Simulation summary

Crystal, Space group, Case, Functional, Remark, Result
TiSi2, Cmcm, Ta on Ti's site, r²SCAN, -, Bader charge on Ta 0.96 e; atomic magnetic moment of tantalum 0 Bohr magnetons; trace of the relaxation volume tensor 1.7 Å3; closest Ta-Si contact 2.61 angstrom; closest Ta-Ti contact 3.33 angstrom
4H-CSi, P63mc, "substitutional Ga impurity at the Si site complexed with Si on the C site, 4H polytype, charge 0, spin 1/2, on the hexagonal site of Si and the quasi-cubic site of C, about Cs symmetry, nucleus: Ga with 3 C at 1.95 to 1.96 Å and 1 Si at 2.29 Å, part of the defect, 2.29 Å from the atom with the most spin", HSE06, the isotropic part lacks core polarization, smallest-magnitude principal value of the ⁶⁹Ga hyperfine tensor 90.1 MHz; ⁶⁹Ga principal hyperfine coupling constant (second largest in magnitude) -132 MHz; largest-magnitude principal value of the ⁶⁹Ga hyperfine tensor -134 MHz
"bare α-quartz SiO2(0001), closed by siloxane bridges", -, "N atom (in C3H8N; bonded to 2 C, and to 2 Si of the surface) of the adsorbed product of the step Hf(NEtMe)4 → Hf(NEtMe)3* + NEtMe*, coverage 0.70 per nm²", r²SCAN+rVV10, the product may have lower forms, minimum N–C bond length 1.50 angstrom; maximum N–C bond length 1.56 angstrom; minimum adsorbate–substrate bond length d(N–Si) 1.84 angstrom; largest N(adsorbate)–Si(surface) bond distance 1.88 angstrom; vertical offset Δz from the highest non-H atom of the pre-adsorption surface 0.7 angstrom
H interstitial near the interface between Al2O3 and In-terminated InP(001), -, "9.1 Å into the InP from interface 1, the upper cation-terminated (001) face of InP against Al2O3, bonded to 1 P at charge +1, bonded to 1 In at charge -1", HISS, one site in one model; one charge is only metastable; the same calculation in HSE06 missed its lab check, (+1/0) charge transition level above the VBM of InP 1.83 eV
AlCpCl2 adsorbed on Al-terminated D023-ZrAl3(110), -, -, RPBE//rev-vdW-DF2, the same calculation in rev-vdW-DF2 missed its lab check, "adsorption energy E_ads (negative = bound) -1.07 eV; E_f (vs. Al(s), CH4(g), HCl(g), H2(g)) 3.35 eV"
elementary step HCOOH* → HCO* + OH* on Mo(321) at an I precoverage of 5.4 nm⁻², -, 1.11 nm² surface supercell, optB88-vdW//rev-vdW-DF2, "not checked against measurements; the layer rearranges into a higher form than its reference, and a lower one may exist", reaction energy for separately adsorbed reactants and products -1.54 eV
a free-standing (001) film of 4 cation layers cut from tetragonal (P42/nmc) Hf0.5Zr0.5O2, -, "indexed on a 3.6 × 3.6 × 5.2 Å cell, Hf and Zr in alternate planes, with 2 × (O replaced by 2 F) on each face per 26 Å² cell", r²SCAN on r²SCAN+rVV10 geometries, "not checked against measurements; the film left that phase as it relaxed, and what it became depends on the search; the bare film is only metastable", "reaction energy relative to the bare film per O replaced by 2 F, consuming HF and releasing H2O (negative if favorable) -2.355 eV"
wurtzite AlN, P63mc, "substitutional B impurity at the Al site complexed with a substitutional C impurity at the N site, charge 0, spin 1/2, about C1 symmetry, nucleus: Al with 3 N at 1.87 to 1.88 Å and 1 C at 2.10 Å, 2.1 Å from the atom with the most spin", PBEsol on HSE06 geometries, -, e²qQ/h of ²⁷Al 9.41 MHz; integrated spin magnetization in the atom's Voronoi volume 0.078 electrons
"near-interface O vacancy with added NH, for a-HfO2 on a-InGa3Zn2O8", -, "d_int = 0.2 Å (in a-HfO2, from interface #1)", HSE06, one site in one model; the passivant doesn't stay bonded at the defect; this method missed its lab check, "one third of the trace of the 14N hyperfine tensor A, atom with the most spin, charge state +4 18.9 MHz"
beta-Ga2O3, C2/m, "substitutional K impurity at the Ga site, charge -1, spin 1/2, on the Ga site with 6 O at a mean 2.00 Å, about C1 symmetry, nucleus: Ga with 4 O at 1.81 to 1.91 Å, 1.91 Å from the atom with the most spin", r²SCAN on HSE06 geometries, this charge is never the stable one; the isotropic part lacks core polarization; in a test radical the isotropic part was over 25% off the all-electron value, Fermi contact term for ⁶⁹Ga -73.1 MHz; dipolar hyperfine coupling T(⁶⁹Ga) (A∥ = A_iso + 2T) 1.58 MHz
cleavage of the In–As bond by HF in water for the In(OH)2(H2O)-AsH2 cluster model of InAs, -, "without additional explicit water molecules, etchant 1 mol L⁻¹, route in which the metal binds the incoming group first", DLPNO-CCSD(T)/CBS//B3LYP-D4 plus ωB97M-V/SMD solvation, this method missed its lab check; includes the metal's uptake of water; the metal may hold too few waters, "ΔG of the reactant complex vs. separated reactants (25 °C) -17.2 kJ/mol; free energy of the first TS referenced to the isolated reactants, 2 H transferred, T = 25 °C 79.9 kJ/mol; G(INT1) − G(separated reactants), intact bond, metal with no new group other than water, 25 °C 35.1 kJ/mol; free energy of the second transition state (In–F bond formation and hydrogen transfer) with respect to the isolated reactants at 25 °C 63.6 kJ/mol; ΔG(IM2) relative to isolated reactants (bond unbroken, new metal-bound group other than H₂O, T = 25 °C) 17.2 kJ/mol; relative Gibbs energy of the post-reaction complex (25 °C, separated reactants as zero) 25.9 kJ/mol"
amorphous In-Ga-Zn-O (In:Ga:Zn = 3:1:1), -, "In atom (bonded to 6 O; to 5 O without the defect; 3.83 Å from the defect) at interstitial H (charge -1; as H on metal; nearest metals Zn at 1.6 Å, In at 1.9 Å, In at 3.0 Å, In at 3.4 Å and In at 3.5 Å)", HSE06 on r²SCAN geometries, "such values missed their lab check, which had only other elements; a learned potential made the glass; usually not the lowest form at this charge", nuclear quadrupole interaction constant C_Q(¹¹⁵In) -183 MHz
"fluorinated bixbyite Y2O3(111), with 3.1 bridging F per nm²", -, "C atom (in C2H5S; bonded to 3 H and C) of reacted EtSH (split into C2H5S (on Y) and H (on O)), coverage 0.52 per nm²", PBEsol ΔSCF on r²SCAN+rVV10 geometries, "its lab check passed, but had no case like this; other products may be lower", "C 1s core-level binding energy (CLBE, from the surface's pre-adsorption vacuum level, aligned to one measured peak) 289.57 eV"
bare Cu(110) substrate, -, "ordered monolayer of the phosphonic acid C6H7O3P (R-PO(OH)2 → RPO3H* + ½ H2, R = phenyl)", BEEF-vdW on rev-vdW-DF2 geometries, "not checked against measurements; a thicker slab binds a little more weakly; a small difference, which magnifies errors", differential reaction energy per molecule from 3.19 to 3.72 molecules/nm² (negative = favorable) -2.2 eV
amorphous In-Ga-Zn-O (In:Ga:Zn = 2:3:1), -, "O atom (neighbours Ga at 1.90 Å (which has 4 O), Zn at 2.03 Å (4 O), In at 2.08 Å (4 O), In at 2.41 Å (5 O); 2.58 Å from the defect) at an O vacancy (charge +2; the missing O was bonded to 4 In; nearest metals In at 2.0 Å, In at 2.3 Å, In at 2.3 Å, In at 2.4 Å and Ga at 3.8 Å)", HSE06 on r²SCAN geometries, such values missed their lab check; a learned potential made the glass; includes a lasting rearrangement of the glass, C_Q(¹⁷O) -3.82 MHz; EFG tensor asymmetry 0.54
OH-terminated amorphous InGaZnO4 (6.9 OH nm⁻²), -, "surface O atom (bonded to 2 Zn, and to Hf of the adsorbate; accepting an H bond from O; 1.7 Å below the adsorbate-free surface's top heavy atom) beside the adsorbed product of the step O-H* + O-Hf(NMe2)3* → (O)2Hf(NMe2)2* + HNMe2 (earlier: Hf(NMe2)4 binds at O-H and loses NMe2 as HNMe2), θ = 0.86 nm⁻²", HSE06 ΔSCF on r²SCAN+rVV10 geometries, "its lab check passed, but had no case like this; one small patch, and a learned potential made the glass; the surface is metastable, as it has a lower form; the product may have lower forms", "O 1s core-level binding energy (CLBE, from the surface's pre-adsorption vacuum level, aligned to one measured peak) 534.34 eV; XPS chemical shift of O 1s from the substrate component -0.20 eV"
"HfO2(001) (monoclinic, fluorinated, bridging F: 7.6 nm⁻²)", -, "C atom (bonded to O and 2 C; one of 2 alike) of intact adsorbed acetylacetone (enol), θ = 0.95 nm⁻²", r²SCAN on r²SCAN+rVV10 geometries, "one of several forms of this termination; the surface is metastable, as it has a lower form; less sure, as electrons probably drifted into a level that the hole pulls down", "C Bader charge (core-hole state, incl. hole charge) -0.44 e; adsorbate's uptake of Bader electrons in response to core ionisation (overstates the charge transfer) 0.12"
zircon-type HfO4Si, -, "substitutional Mn impurity at the Hf site, charge q = +1, electron spin 2, symmetry ≈ Cs", HSE06, the ground state is unsure, sum of Hf atomic spin populations -0.01 electrons; sum of Mn atomic spin populations 3.12 electrons; sum of O atomic spin populations 0.90 electrons; sum of Si atomic spin populations 0.00 electrons
amorphous In-Ga-Zn-O (In:Ga:Zn = 2:1:3), -, "O atom (bonded to 1 In and 3 Zn; 2.91 Å from the defect) at an O vacancy holding one H (charge +1; as H on metal; the missing O was bonded to 3 In and 1 Zn; nearest metals In at 2.0 Å, Zn at 2.3 Å, In at 2.4 Å, In at 2.5 Å and Zn at 2.8 Å)", HSE06 on r²SCAN geometries, such values missed their lab check; a learned potential made the glass, C_Q(¹⁷O) 2.87 MHz
a Si dangling bond (backed by two O and one Ge) near the interface of SiO2 on Ge(001), -, 1.1 Å into the amorphous SiO2 from interface 2, HSE06, one site in one model, "spin-only total magnetic moment of the supercell, charge state 0 1 Bohr magnetons; minimum bond length at the Si atom (Si–O bond), charge state 0 1.607 angstrom; Q(Si) from IAO analysis, charge state 0 1.03 e; largest Hirshfeld-projected spin on any one atom, an Si atom, charge state 0 0.53 Bohr magnetons"
"gallium zinc oxide (amorphous, 2 Ga per 1 Zn)", -, "Ga atom (bonded to 4 O; 2.67 Å from the defect) at interstitial H (charge -1; as a hydroxyl; nearest metals Zn at 2.2 Å, Zn at 2.5 Å, Ga at 2.5 Å, Ga at 2.7 Å and Ga at 2.7 Å)", r²SCAN, such values missed their lab check; a learned potential made the glass; the structure isn't a minimum in HSE06; metals trap two of the electrons; includes a lasting rearrangement of the glass, nuclear quadrupole coupling constant C_Q of ⁷¹Ga 20.1 MHz; EFG tensor asymmetry 0.13
bare WO3(001) slab of the monoclinic polymorph, -, "reaction TiCl4 → TiCl3* + Cl* (dissociative adsorption), surface cell area 1.08 nm²", r²SCAN+rVV10, not checked against measurements, "adsorption energy prior to reaction, negative for binding -1.13 eV; energy of reaction, from isolated reactants to product -0.82 eV; reaction energy relative to the separated reactants, product at the best site found -0.93 eV"
single H adatom on the Ru(10-10) surface, -, -, transition-state theory on r²SCAN+rVV10 with PBEsol's prefactor, "this method missed its lab check on barriers; the slab's magnetism may be an artefact; only a scale, as the barrier is under 3 kT", single-path hopping rate in the most favourable direction at 400 °C 8.7e+11 s⁻¹
(100) surface of δ-ZnCl2, -, "ligand transfer Cl* + Sn(acac)2 → acac* + SnCl(acac), which hands acac to a top Zn atom (originally bonded to 4 Cl), surface unit cell of 1.82 nm²", HSE06-D3(BJ)//r²SCAN+rVV10, not checked against measurements, "pre-reaction adsorption energy, negative for a bound state -0.83 eV; reaction energy from the separated reactants to the adsorbed products, before desorption 0.25 eV; energy of the separated products relative to the separated reactants, in the most stable surface configuration found -0.13 eV"